Calculated properties

Within PET-OMat-S (machine-learned potential), Pb5S2Se2Te in C2/m is found to have a formation enthalpy of -0.51 eV/atom.

Within r²SCAN, Mn2Ni3 in R-3m (under biaxial strain of -3.6% in the (10-10) plane, other dimensions fixed) is found to have a calculated bandgap of 0.00 eV.

Within TPSSh, BeAs2 in C2/c (+0.8% biaxial strain in the (001) plane) is found to have a calculated bandgap of 0.96 eV.

C20H18F2N2O4 in P-1 (at 1 GPa) was studied in rVV10, where its calculated bandgap equals 1.19 eV.

Within LDA, InSbS3 in P3m1 (in the InSbSe3 lattice) is found to have an electron effective mass m* of 0.30 m0.

VRh8 in I4/mmm (at a pressure of 9 GPa) was studied in HISS, where its calculated bandgap equals 0.00 eV.

Nb6PdPt in Pm-3 was studied in PBEsol, where its volume equals 16.9 Å³ per atom.

Pd2BiTe in P-6m2 (+2.4% uniaxial strain along [1-100], other dimensions held) was studied in HISS, where its density of electronic states g(E) within roughly 0.2 eV on either side of the Fermi level equals 0.363 states/eV per atom, its average v_F equals 6.876 10⁵ m/s, its strain energy E_s equals 5.080 meV per atom and its tension-positive uniaxial stress equals 3.144 GPa.